Calculated properties

## amorphous SiO2 with 4.1 OH per nm², band of the Si-O stretch of O bonded to Hf and Si (mixed with the symmetric Hf-O stretch of O bonded to Hf and Si; the highest in wavenumber of 3 such; one mode per cell) at the reacting site after the step O-H* + (O)2HfCl2* → (O)3HfCl* + HCl (earlier: HfCl4 binds at O-H and loses Cl as HCl, then the grafted group loses Cl as HCl to another O-H), 1.5 nm² cell
GGA-PBEsol results
remark: not checked against measurements; one small patch, and a learned potential made the glass; the product may have lower forms
IR intensity per cell with the field normal to the surface: 360 km/mol

## pristine (10-10) face of AlN, ordered monolayer of the carboxylic acid C7H5F9O2 (R-COOH → RCOO* + H*, R = 1H,1H,2H,2H-perfluorohexyl, H* on a surface anion)
r²SCAN+rVV10 on rev-vdW-DF2 geometries results
remark: this kind of calculation missed its lab check
coverage Γ of lowest E per molecule (tested at 2.16, 2.59 and 3.24): 2.16 molecules/nm²

## NbB2 (P6/mmm), Sb on B's site
r²SCAN results
Sb Bader charge: -0.49 e
Sb magnetic moment: 0 μB
defect relaxation volume: 21.4 Å^3
shortest Sb-B interatomic distance: 2.10 Å
shortest Sb-Nb interatomic distance: 2.66 Å

## wurtzite GaN (#186), v<sub>Ga</sub>–Si<sub>Ga</sub>, total spin moment of 1 μB in the +1 charge state and 2 μB in the 0 charge state
HISS results
remark: the spin is unsure; may be a broken-symmetry spin state; such values missed their lab check
structural relaxation energy of the q = +1 state from the atomic positions of the q = 0 state: 0.72 eV
Huang–Rhys factor for lattice relaxation after the charge-state change 0 → +1, evaluated in charge state +1: 17
ħω_eff, charge state q = +1, along the +1/0 configuration coordinate: 38 meV
structural relaxation energy of the q = 0 state from the atomic positions of the q = +1 state: 0.72 eV
Huang–Rhys factor for lattice relaxation after the charge-state change +1 → 0, evaluated in charge state 0: 16
ħω_eff, charge state q = 0, along the +1/0 configuration coordinate: 39 meV

## reaction Ru(dmpd)2* → Ru(dmpd)* + dmpd* on Ru(0001) precovered with 7.5 O per nm², 1.59 nm² cell, dmpd: 2,4-dimethylpentadienyl
optB88-vdW//rev-vdW-DF2 results
remark: the same calculation in rev-vdW-DF2 missed its lab check on clean surfaces' barriers; the barrier may be far too high, as the path may not begin at the reactant's lowest pose; any barrier to entering the layer is left out; DFT didn't follow the whole path; the saddle is mainly another motion than the bond's breaking
energy of the activated complex relative to the reactant in the gas phase: -0.33 eV

## amorphous Ga2O3, Ga atom (bonded to 5 O; 2.65 Å from the defect) at an O vacancy with one H 2.4 Å away (charge -1; as H on metal; the missing O was bonded to 4 Ga; the metals nearest to the vacant site are Ga at 1.2 Å, Ga at 1.5 Å, Ga at 3.2 Å, Ga at 3.4 Å and Ga at 3.4 Å)
HSE06 on r²SCAN geometries results
remark: such values missed their lab check; a learned potential made the glass; metals trap two of the electrons
gallium-71 quadrupolar coupling C_Q: 23.3 MHz

## aqueous GeH<sub>2</sub>(SiH<sub>3</sub>)-SiH<sub>3</sub> + F⁻ reaction (Ge–Si cleavage, SiGe cluster model), 1 M etchant, +4 explicit H2O, direct reaction, no adduct formed
LC-ωPBE-D3(BJ)/SMD//B3LYP-D4 results
remark: this method missed its lab check; ωB97M-V's barriers for Ge and SiGe are far above those from measured etch rates
Gibbs free energy of activation ΔG‡ at 25 °C for the greatest climb from the reactants or any previously reached minimum: 183.6 kJ/mol
lg(k/s⁻¹) per bond from Eyring theory at 25 °C and c(etchant) = 1 mol/L: -19.4

## a-InGaZnO (In:Ga:Zn = 4:2:3), 17 O atoms (those within 4 Å of the defect) at an O vacancy with one H 3.7 Å away (charge -1; as H on metal; the missing O was bonded to 1 In, 1 Ga and 2 Zn; the metals nearest to the vacant site are Zn at 1.6 Å, In at 2.0 Å, In at 2.2 Å, Zn at 2.3 Å and Ga at 3.0 Å)
r²SCAN results
remark: not checked against measurements; a learned potential made the glass; it may ionize in a larger cell; metals trap two of the electrons, and in HSE06 such forms are almost never as stable as charge +1; without the cell's charged background, about 0.2 eV higher per unit of positive charge
average O 1s XPS binding-energy shift (initial-state approximation, referenced to the same atoms without the defect): -0.11 eV

## oxidation of the Ge–Si bond in SiGe (modeled by the cluster GeH(OH)<sub>2</sub>-SiH<sub>3</sub>) by H<sub>2</sub>O<sub>2</sub> combined with NH<sub>3</sub> in aqueous solution, 1 mol dm⁻³ preassociated etchant, 3 further water molecules treated explicitly, oxidation in more than one elementary step
PBE0-D3(BJ)/SMD//B3LYP-D4 results
remark: this method missed its lab check; ωB97M-V's barriers for Ge and SiGe are far above those from measured etch rates
Gibbs free energy of activation ΔG‡ at 25 °C for the greatest climb from the reactants or any previously reached minimum: 49.1 kJ/mol
common logarithm of the transition-state theory (TST) rate per bond per second with 1 molar pre-associated etchant at 25 °C: 4.2

## heavily Sn-doped GaN (P6₃mc) at a doping level of 6.1×10²⁰ cm⁻³ (1.39% of N replaced), periodically doped with neutral impurities, r2SCAN cell parameters from before doping, excluding SOC
r²SCAN results
remark: not checked against measurements
normalized valence-band group velocity (to the undoped band), corrected for dopant-superlattice folding, at the one-hole-per-dopant level: 0.97
unfolded VB spectral weight retention at the one-hole-per-dopant level: 72 %
fraction of valence-band states on Sn at the Fermi energy set by one hole per dopant: 0.2 %
share of the band on the replaced atom before doping, valence band, at the level that one hole per dopant would reach: 1.1 %

## ZnMgSe<sub>2</sub> (#115), Rh<sub>Zn</sub>, ordered alloy, chemical potentials referenced to the elemental phases
r²SCAN+rVV10 with HSE06 band edges results
remark: not checked against measurements
formation energy with the Fermi level at midgap: 2.62 eV
favored charge state for the Fermi level at the gap center: 0.00 e

## gaseous GaBr, name: gallium monobromide
binary-encounter-Bethe (BEB) theory on G0W0 levels//ωB97X-D3(BJ) results
remark: not checked against measurements
total electron impact ionisation cross-section at 10 eV: 0.0861 Å²
total electron impact ionisation cross-section at 12 eV: 0.934 Å²
total electron impact ionisation cross-section at 15 eV: 2.43 Å²
total electron impact ionisation cross-section at 20 eV: 4.46 Å²
total electron impact ionisation cross-section at 30 eV: 6.62 Å²
total electron impact ionisation cross-section at 50 eV: 7.95 Å²

## amorphous In-Zn oxide (In:Zn = 2:1), O atom (neighbours In at 2.09 Å (which has 6 O), In at 2.19 Å (6 O), In at 2.25 Å (5 O); 2.56 Å from the defect) at interstitial H (charge -1; as H on metal; nearest metals In at 1.8 Å, In at 1.9 Å, Zn at 2.6 Å, In at 3.2 Å and Zn at 3.5 Å)
LAK ΔSCF on r²SCAN geometries results
remark: not checked against measurements; a learned potential made the glass; usually not the lowest form at this charge; without the cell's charged background, about 0.2 eV higher per unit of positive charge
O 1s core-level binding energy shift relative to the O average in the defect-free film: -1.04 eV

## diamond-cubic Ge, v<sub>Ge</sub>–B<sub>Ge</sub>, total spin moment of 1 μB in the -2 charge state and 0 μB in the -3 charge state
HSE results
remark: the pair isn't bound at some charges; less sure for a partly filled level; depends on the cell's size; such values missed their lab check
structural relaxation energy of the q = -2 state from the atomic positions of the q = -3 state: 0.05 eV
Huang–Rhys factor for lattice relaxation after the charge-state change -3 → -2, evaluated in charge state -2: 4.4
ħω_eff, charge state q = -2, along the -2/-3 configuration coordinate: 12 meV
structural relaxation energy of the q = -3 state from the atomic positions of the q = -2 state: 0.06 eV
Huang–Rhys factor for lattice relaxation after the charge-state change -2 → -3, evaluated in charge state -3: 4.6
ħω_eff, charge state q = -3, along the -2/-3 configuration coordinate: 13 meV

## a-In-Ga-O (cation ratio In:Ga = 2:1), O atom (of those within 4 Å) whose 1s level changes most at an O vacancy (charge +2)
LAK on r²SCAN geometries results
remark: such values missed their lab check; a learned potential made the glass; some sites aren't minima in HSE06; some sites include a lasting rearrangement of the glass
mean abs(C_Q) of ¹⁷O over 35 sites: 3.94 MHz
min abs(C_Q) of ¹⁷O over 35 sites: 1.65 MHz
maximum magnitude of the ¹⁷O quadrupolar coupling constant C_Q over 35 sites: 5.90 MHz
1σ scatter of absolute ¹⁷O C_Q values over 35 sites: 1.25 MHz
absolute value of C_Q(¹⁷O), averaged over the 11 sites with 2 In + 1 Ga coordination: 4.51 MHz
absolute value of C_Q(¹⁷O), averaged over the 7 sites with 2 In + 2 Ga coordination: 2.70 MHz

## a-Ga-Zn-O (cation ratio Ga:Zn = 5:1), Ga atom (bonded to 4 O and 1 H; to 5 O without the defect; 2.08 Å from the defect) at an O vacancy holding two H (charge +2; as one H on metal and a hydroxyl; the missing O was bonded to 2 Ga and 1 Zn; nearest metals Ga at 1.8 Å, Ga at 2.1 Å, Zn at 2.5 Å, Ga at 2.9 Å and Ga at 3.1 Å)
r²SCAN results
remark: such values missed their lab check; a learned potential made the glass; the sign means little, as η is near 1
gallium-71 quadrupolar coupling C_Q: -18.1 MHz
asymmetry parameter of the nuclear quadrupole interaction: 0.97

## atomic O on CO-precovered Ir(211) (7.3 CO/nm²), A = 1.09 nm²
optB88-vdW//rev-vdW-DF2 results
remark: the same calculation in rev-vdW-DF2 missed its lab check on clean surfaces; the layer rearranges into a higher form than its reference, and a lower one may exist; the layer has a lower arrangement that the search missed
E<sub>f</sub> (vs. H<sub>2</sub>O(g), H<sub>2</sub>(g)): 0.15 eV
ΔE<sub>ads</sub> relative to the clean surface (positive = weaker adsorption): 0.41 eV

## reaction [NbO(H<sub>2</sub>PO<sub>4</sub>)(OH)<sub>2</sub>(H<sub>2</sub>O)<sub>2</sub>] + H<sub>3</sub>PO<sub>4</sub> ⇌ [NbO(H<sub>2</sub>PO<sub>4</sub>)<sub>2</sub>(OH)(H<sub>2</sub>O)<sub>2</sub>] + H<sub>2</sub>O in aqueous solution, ligand, in any protonation state: phosphate
PBE0-D3(BJ)/SMD//B3LYP-D4 with 12 explicit outer waters results
remark: not checked against measurements, and ωB97M-V/SMD's mean absolute error on binding constants is 2.5 log units
decadic logarithm of K<sub>eq</sub> at 25 °C: 3.8

## gaseous PtBr4, name: platinum tetrabromide
binary-encounter-Bethe (BEB) theory on Hartree-Fock orbitals with an ωB97M-V threshold results
remark: not checked against measurements; a ground state's spin is unsure
k<sub>ion</sub> (Maxwellian electrons, k<sub>BT</sub> = 2 eV): 4.7e-16 m³/s
k<sub>ion</sub> (Maxwellian electrons, k<sub>BT</sub> = 3 eV): 4.2e-15 m³/s

## Pd in place of one Ir atom 0.6 Å below the Si-terminated IrSi(011) surface, axes b < a < c
RPBE on rescaled rev-vdW-DF2 geometries results
remark: the same calculation in rev-vdW-DF2 missed its lab check on pure metals
Pd_Ir defect formation energy with chemical potentials from solid Pd and solid Ir: -0.20 eV
energy of the impurity at this site relative to the same kind of site 3.5 Å deep (negative means more stable here): -0.12 eV

## gas-phase reaction Zr(tBu)(OMe)3 → Zr(OMe)3 + tBu
a collision-limit estimate on ωB97M-V//PBE0-D3(BJ) results
remark: not checked against measurements
log10 k<sub>∞</sub> (s⁻¹), upper bound, 300 °C: -2.6
log10 k<sub>∞</sub> (s⁻¹), upper bound, 400 °C: 0.8

## C(100)-(2×1):H diamond with one H per dimer C, etch step (*C)2(*CH)CH + NF2(g) → (*C)2(*CH)C• + NHF2(g) (NF2• taking H), in-plane cell area of 1.01 nm²
HSE06-D3(BJ)//r²SCAN+rVV10 results
remark: this method missed its lab check on barriers; semilocal DFT tends to lower or remove radicals' barriers
activation barrier relative to the adsorbed reactants: 1.06 eV
saddle-point energy relative to the separated-reactant asymptote: 0.96 eV
effective barrier (largest energy rise from an earlier to a later state along the pathway, including desorption): 1.43 eV

## pristine (110) face of RuO<sub>2</sub>, ordered monolayer of the phosphonic acid C6H7O3P (R-PO(OH)2 → RPO3H* + H*, R = phenyl, H* on a surface anion), 2-molecule cell, 5.1 molecules/nm²
BEEF-vdW on rev-vdW-DF2 geometries results
remark: this kind of calculation missed its lab check; r2SCAN+rVV10's magnetism here may be an artefact; such changes were mostly too negative; not every molecule is bonded to the surface; protons moved, so the layer isn't quite the equation's product; without spin, though the layer may be magnetic
ΔΦ: -1.13 eV

## V at the Σ5 (310)[001] symmetric tilt grain boundary in fcc Cu, substituting for Cu 2.1 Å from the boundary plane, one solute atom per 0.81 nm²
r²SCAN results
remark: this method missed its lab check
E<sub>seg</sub> vs. substitutional solute in bulk Cu (E<sub>seg</sub> < 0: segregation favored): -0.11 eV